DFT results

Task: estimate the r2SCAN result for an O vacancy holding one H in amorphous In-Ga oxide (In:Ga = 2:1) (mean over sites) (remark: a learned potential made the glass; not checked against measurements; leaves out levels buried in the valence band, so may be too shallow; some of its traps are shallow in r2SCAN, and may ionise in a larger cell).
Answer: filled Kohn-Sham defect level relative to the conduction band minimum (charge -1) -0.18 eV

Task: estimate the DD-RSH-CAM result for rhodium substituting for boron (Rh_B) in c-boron phosphide.
Answer: distance from the Rh atom to its nearest neighbour, P (charge -1) 2.15 Å and displacement of the Rh atom from the lattice site (charge -1) 0.30 Å

Task: estimate the PBEsol result for the band of the Al-Cl stretch of Cl bonded to Al (one mode per cell) at the reacting site after the step O-AlCl2* + H2O → O-AlCl(OH)* + HCl (earlier: AlCl3 monomer binds at O-H and loses Cl as HCl) on amorphous InGaZnO₄ surface with 6.9 OH groups per nm² (1.2 nm² cell) (remark: not checked against measurements; one small patch, and a learned potential made the glass; the product may have lower forms).
Answer: infrared intensity (per cell, field normal to the surface) 21 km/mol

Q: What does r2SCAN molecular dynamics give for the O knock-on in disilicon dinitride oxide (sinoite structure, axes c < b < a, bonded to 2 Si, 200-atom cell at 0 K, kicked about 3° off the line of one of its bonds, towards that neighbour, 3° from pointing at a bonded neighbour, 84° from the c axis, on a line that passes 0.1 Å from the Si atom 1.6 Å ahead, one trajectory after a recoil of 51.4 eV) (remark: the pseudopotentials are a few % off in the closest collision)?
A: The kinetic energy of the struck atom (at 2.72 fs) is 26.15 eV, the kinetic energy of the struck atom (at 3.69 fs) is 6.27 eV, the kinetic energy of the struck atom (at 5.53 fs) is 2.83 eV, the kinetic energy of the struck atom (at 8.25 fs) is 6.69 eV, the kinetic energy of the struck atom (at 12.44 fs) is 8.52 eV and the kinetic energy of the struck atom (at 18.46 fs) is 4.62 eV.